Computed values

Crystal, Space group, Case, Functional, Result
Si₃N₄, -, "nitrogen recoil atom, beta-Si₃N₄ lattice, 182 atoms, 0 K, site with 3 Si nearest neighbours and on no triad axis, [0.1 -0.05 -0.05 1] knock-on at 38° to an outgoing bond vector, extrapolating to pass 1.1 Å from a Si site after 1.4 Å", r²SCAN molecular dynamics, maximum kinetic energy of any atom other than the PKA at a recoil energy of 11.9 eV 1.8 eV; maximum kinetic energy of any atom other than the PKA at a recoil energy of 14.3 eV 2.1 eV; maximum kinetic energy of any atom other than the PKA at a recoil energy of 17.2 eV 2.4 eV; maximum kinetic energy of any atom other than the PKA at a recoil energy of 18.8 eV 2.6 eV; maximum kinetic energy of any atom other than the PKA at a recoil energy of 20.6 eV 2.7 eV
cubic MgO, Fm-3m, "magnesium recoil atom, struck atom bonded to 6 O, 184 atoms per cell, 0 K, momentum transfer along [-0.1 0.11 -1], 8° off the direction to a bonded atom, O lying 2.1 Å downrange at a lateral offset of 0.3 Å", r²SCAN molecular dynamics, maximum kinetic energy of any atom other than the PKA at a recoil energy of 61.6 eV 37.4 eV; maximum kinetic energy of any atom other than the PKA at a recoil energy of 74 eV 45.5 eV; maximum kinetic energy of any atom other than the PKA at a recoil energy of 88.7 eV 54.6 eV; maximum kinetic energy of any atom other than the PKA at a recoil energy of 97.2 eV 60.1 eV; maximum kinetic energy of any atom other than the PKA at a recoil energy of 106 eV 65.3 eV
Si₂N₂O, -, "oxygen recoil atom, sinoite-type, a > b > c, coordinated by 2 Si, 200-atom cell, T = 0 K, initial velocity ~3° off [0-10], 100° from a bond vector toward a neighbor", r²SCAN molecular dynamics, maximum kinetic energy of any atom other than the PKA at a recoil energy of 11.9 eV 1.8 eV; maximum kinetic energy of any atom other than the PKA at a recoil energy of 13.1 eV 1.8 eV; maximum kinetic energy of any atom other than the PKA at a recoil energy of 14.3 eV 1.4 eV
cubic ordered Si₀.₅Ge₀.₅, F-43m, "germanium recoil atom, 144-atom cell, T = 0 K, struck atom bound to 4 Si atoms, initial momentum tilted about 3° from [110] and 33° from the direction of a bonding partner, Ge atom 3.9 Å forward along the recoil axis at a lateral offset of 0.2 Å", r²SCAN molecular dynamics, maximum kinetic energy of any atom other than the PKA at a recoil energy of 6.91 eV 1.7 eV; maximum kinetic energy of any atom other than the PKA at a recoil energy of 8.29 eV 2.1 eV; maximum kinetic energy of any atom other than the PKA at a recoil energy of 9.95 eV 2.6 eV; maximum kinetic energy of any atom other than the PKA at a recoil energy of 11.9 eV 2.9 eV; maximum kinetic energy of any atom other than the PKA at a recoil energy of 14.3 eV 3.5 eV; maximum kinetic energy of any atom other than the PKA at a recoil energy of 17.2 eV 4.1 eV
cubic Ge, Fd-3m, "germanium recoil atom, struck atom bonded to 4 Ge, 144 atoms per cell, 0 K, momentum transfer along [-1 -0.48 0.9], 16° off the direction to a bonded atom, Ge lying 2.4 Å downrange at a lateral offset of 0.7 Å", r²SCAN molecular dynamics, maximum kinetic energy of any atom other than the PKA at a recoil energy of 6.91 eV 3.8 eV; maximum kinetic energy of any atom other than the PKA at a recoil energy of 8.29 eV 4.6 eV; maximum kinetic energy of any atom other than the PKA at a recoil energy of 9.95 eV 5.7 eV; maximum kinetic energy of any atom other than the PKA at a recoil energy of 11.9 eV 6.9 eV; maximum kinetic energy of any atom other than the PKA at a recoil energy of 13.1 eV 7.7 eV; maximum kinetic energy of any atom other than the PKA at a recoil energy of 14.3 eV 8.5 eV
SiO₂, -, "oxygen recoil atom, α-quartz prototype, PKA CN = 2 (Si), N = 180 atoms, T = 0 K, v0 along [-0.37 -0.63 1 -0.83], 23° to a PKA→neighbor bond, impact parameter b = 0.6 Å for Si 1.5 Å downrange", r²SCAN molecular dynamics, maximum kinetic energy of any atom other than the PKA at a recoil energy of 11.9 eV 5.2 eV; maximum kinetic energy of any atom other than the PKA at a recoil energy of 14.3 eV 6.4 eV; maximum kinetic energy of any atom other than the PKA at a recoil energy of 17.2 eV 7.6 eV; maximum kinetic energy of any atom other than the PKA at a recoil energy of 20.6 eV 9.3 eV; maximum kinetic energy of any atom other than the PKA at a recoil energy of 24.8 eV 11.2 eV; maximum kinetic energy of any atom other than the PKA at a recoil energy of 29.7 eV 13.4 eV
hexagonal AlN, P6₃mc, "aluminum recoil atom, wurtzite phase, PKA bonded to 4 N, 192 atoms, T = 0 K, launched ~3° off the direction opposite one of its bonds, 67° off the vector to a bonded neighbor and 72° off the c-axis, aimed to miss the Al atom 4.2 Å ahead by 1.3 Å", r²SCAN molecular dynamics, maximum kinetic energy of any atom other than the PKA at a recoil energy of 11.9 eV 3.2 eV; maximum kinetic energy of any atom other than the PKA at a recoil energy of 14.3 eV 3.4 eV; maximum kinetic energy of any atom other than the PKA at a recoil energy of 17.2 eV 3.6 eV; maximum kinetic energy of any atom other than the PKA at a recoil energy of 20.6 eV 3.9 eV; maximum kinetic energy of any atom other than the PKA at a recoil energy of 24.8 eV 4.7 eV; maximum kinetic energy of any atom other than the PKA at a recoil energy of 27.1 eV 2.7 eV
cubic SiC, F-43m, "carbon recoil atom, 184-atom cell, T = 0 K, struck atom bound to 4 Si atoms, initial momentum tilted about 3° from [110] and 33° from the direction of a bonding partner, C atom 3.1 Å forward along the recoil axis at a lateral offset of 0.2 Å", r²SCAN molecular dynamics, maximum kinetic energy of any atom other than the PKA at a recoil energy of 11.9 eV 2.3 eV; maximum kinetic energy of any atom other than the PKA at a recoil energy of 14.3 eV 2.7 eV; maximum kinetic energy of any atom other than the PKA at a recoil energy of 17.2 eV 3.1 eV; maximum kinetic energy of any atom other than the PKA at a recoil energy of 20.6 eV 3.6 eV; maximum kinetic energy of any atom other than the PKA at a recoil energy of 22.6 eV 4.5 eV; maximum kinetic energy of any atom other than the PKA at a recoil energy of 24.8 eV 4.1 eV
MoS₂, -, "sulfur recoil atom, 2H polytype, coordinated by 3 Mo, 150-atom supercell, T = 0 K, r2SCAN+rVV10 lattice parameters, recoil direction about 3° from [000-1] and 128° from the direction to a bonded neighbor, impact parameter 0.2 Å with the Mo atom 4.7 Å ahead", r²SCAN molecular dynamics, maximum kinetic energy of any atom other than the PKA at a recoil energy of 17.2 eV 2.4 eV; maximum kinetic energy of any atom other than the PKA at a recoil energy of 20.6 eV 4.1 eV; maximum kinetic energy of any atom other than the PKA at a recoil energy of 24.8 eV 6.5 eV
cubic C, Fd-3m, "carbon recoil atom, PKA bonded to 4 C, 184-atom supercell, T = 0 K, recoil about 3° off [-1-1-1] and 69° from the direction to a bonded neighbor, impact parameter 0.2 Å with the C atom 4.6 Å ahead", r²SCAN molecular dynamics, maximum kinetic energy of any atom other than the PKA at a recoil energy of 11.9 eV 1.8 eV; maximum kinetic energy of any atom other than the PKA at a recoil energy of 14.3 eV 2.2 eV; maximum kinetic energy of any atom other than the PKA at a recoil energy of 17.2 eV 2.8 eV; maximum kinetic energy of any atom other than the PKA at a recoil energy of 20.6 eV 3.6 eV; maximum kinetic energy of any atom other than the PKA at a recoil energy of 24.8 eV 4.4 eV; maximum kinetic energy of any atom other than the PKA at a recoil energy of 29.7 eV 1.9 eV
HfO₂, -, "oxygen recoil atom, monoclinic baddeleyite, a < b < c, β = 99°, PKA site CN = 4 (Hf), N = 192 atoms, T = 0 K, recoil angle ≈ 3° to [001] and 50° to a bonded neighbor's direction, O atom 2.6 Å ahead at impact parameter 0.2 Å", r²SCAN molecular dynamics, maximum kinetic energy of any atom other than the PKA at a recoil energy of 11.9 eV 3.3 eV; maximum kinetic energy of any atom other than the PKA at a recoil energy of 17.2 eV 4.7 eV; maximum kinetic energy of any atom other than the PKA at a recoil energy of 18.8 eV 4.7 eV